DFT results

DFT-r2SCAN run on tetragonal CaGePd2Si [P4/nmm], neutral Ca-site vacancy, cell size N_atoms = 30 finished: density of states within about 0.4 eV of the Fermi level = 0.466 states/eV per atom
r2SCAN+D3(BJ)-ATM run on MgTa2O6 [P42/mnm], Cd substituting for Ta, 1 in 8 finished: substitution energy = 12.64 eV
DFT-PBEsol run on tetragonal IrZn8 [I4/mmm] finished: bulk modulus = 120 GPa
DFT-r2SCAN run on AuBa2P, thin (110)-oriented layer, ≈8-Å-thick layer with the outermost P substituted by Bi, indices in the ordered crystal's lattice basis finished: electron affinity = 2.96 eV
PBEsol+DMFT run on Y2NiF8 [C2/m], (110) surface, 5.5 Å film finished: largest lasting moment of a d shell in the paramagnet = 1.928 μB, largest instantaneous moment of a d shell = 1.946 μB
sX-LDA run on Mg6RhAg [I4/mmm], (100) surface, 6.8 Å film (remark: doubtful) finished: density of states within about 0.2 eV of the Fermi level = 0.364 states/eV per atom
DFT-HSE06 run on cubic BC4CuN4 [P-43m], Se at the N position, Se doping level: 25% finished: net spin moment of the cell = 1 μB, largest spin moment on one atom = 0.351 μB
DFT-PBEsol run on orthorhombic Ga2SnTi5 [Fmmm], Sb at the Sn position, 1-in-4 replacement finished: density of states within about 0.4 eV of the Fermi level = 1.230 states/eV per atom
DFT-r2SCAN run on tetragonal Hf2Pt2Sc [P4/mbm], neutral Sc-site vacancy, pure-element reservoirs, 30-atom supercell finished: defect formation energy = 2.30 eV
rev-vdW-DF2 run on monoclinic ordered WS1.5Se0.5 [Cm], two-dimensional (2D) nanosheet, 1-layer-thick film (remark: doubtful) finished: electron affinity = 4.14 eV
vdW-DF run on W2SSe3 [Imm2], neutral Se vacancy (site 3 of 3), 24-atom cell, from the pure elements (remark: doubtful: it includes the strain energy of another functional's geometry) finished: defect formation energy = 2.09 eV
DFT-PBEsol run on orthorhombic AgBrCl5Cs2Cu [Fmm2] finished: energy of mixing from Cs2AgCuBr6 and Cs2AgCuCl6 in the I4/mmm structure = -2.692 meV/atom
DFT-PBEsol run on tetragonal CaGe2N4Zn [I-4] finished: elastic constant C33 = 125.3 GPa, elastic constant C44 = 102.0 GPa, highest zone-centre vibration of the computed cell = 752.0 cm⁻¹, Poisson's ratio (Hill average) = 0.324, longitudinal speed of sound in a polycrystal = 6.414 km/s, transverse speed of sound in a polycrystal = 3.275 km/s
DFT-PBEsol run on cubic BaINaO6Sr [F-43m] finished: elastic Debye temperature = 390.1 K
r2SCAN+D3(BJ) run on monoclinic AlAsGaSb (010) [Cm], 5.3 Å thin film finished: density of states within about 0.2 eV of the Fermi level = 0.291 states/eV per atom
DFT-r2SCAN run on tetragonal Ba4Hf3S10 [I4/mmm], Bi at the Hf position (site 2 of 2), 1-in-6 replacement (remark: doubtful: the moment doesn't fit the electron count, so bands are partly filled on this k-mesh) finished: net spin moment of the cell = 0.723 μB, largest spin moment on one atom = 0.059 μB
HSE06+D3(BJ) run on ScSbSe2Te [P1], Mg substituting for Sb (next to 6 Se), 1 in 6 finished: theoretical widest gap near the Fermi level = 0.520 eV, theoretical gap between filled and empty levels = 0.000 eV
r2SCAN+SOC run on SiGe17C2 [Pm], far pair finished: density of states within about 0.4 eV of the Fermi level = 0.068 states/eV per atom
DFT-HSE06 run on orthorhombic HfPTe (100) [Immm], 10.8 Å thin film (remark: doubtful: it includes the strain energy of another functional's geometry) finished: surface energy = 1.18 J/m2
DFT-PBEsol run on trigonal MoNb2Ta2W7 [P3m1], Ti at the Nb position (14-fold site), 1-in-6 replacement finished: substitution energy = -0.04 eV
DFT-PBEsol run on tetragonal Cr3IrV4 [P4/mmm], Zr at the vanadium position, 1-in-16 replacement finished: substitution energy = 1.17 eV
MACE-MPA-0 (machine-learned potential) run on tetragonal Cu2MgS4Sb [I-42m], neutral antisite Sb on the Mg sublattice, pure-element reservoirs, 32-atom supercell finished: defect formation energy = 2.94 eV
DFT-HSE06 run on monoclinic BeP2 (100) [P2_1/c], 7.9 Å thin film finished: theoretical band gap = 1.80 eV
DFT-PBEsol run on Ca3RhGa3Ge2 [P-62m], (10-10) surface, 11.9 Å film finished: work function = 3.01 eV